Simulation summary

DFT (r2SCAN) gives the (101) surface of Mo5B2P (space group I4/mcm) (ending in Mo over P) a workfunction of 3.86 eV.
DFT (r2SCAN) gives the Au$_{2}$Y$_{3}$ (110) surface (space group No. 127) (top layer 2 Y, then Y) a workfunction of 2.91 eV.
DFT (r2SCAN) gives the CaSe$_{6}$Y$_{5}$ (10$\bar{1}$) surface (space group No. 12) (top layer CaSe6Y5, then CaSe6Y5) a workfunction of 2.51 eV.
DFT (r2SCAN) gives the Ca$_{2}$CuInRh (110) surface (space group No. 44) (top layer Ca, then RhCu) a workfunction of 2.49 eV.
r²SCAN+rVV10 gives the Ba$_{2}$LiN (101) surface (space group No. 137) (top layer Li, then 2 Ba) a workfunction of 2.50 eV.
r²SCAN+rVV10 predicts that the (010) surface of Sr2In3Bi3 (space group Pmmm) (ending in In3Bi over Sr2Bi2) has a workfunction of 4.09 eV.
DFT (r2SCAN) predicts that the hexagonal SmCrGe3(0001) surface (space group P63/mmc, No. 194) (top layer SmGe3, then Cr) has a workfunction of 4.10 eV.
DFT (r2SCAN) gives the tetragonal NdRu2Ge2(103) surface (space group I4/mmm, No. 139) (top layer Ru, then Ge) a workfunction of 4.12 eV.